Calculated properties

compound & space group & case & method & remark & relaxation volume [Å^3] \\
\hline
Pt & Fm-3m & Cl in an interstitial position, most stable position, Cl coordination: 4 Pt & r2SCAN & run without spin, though r2SCAN would give the crystal moments; rough, from a coarse k-mesh & 25.7 \\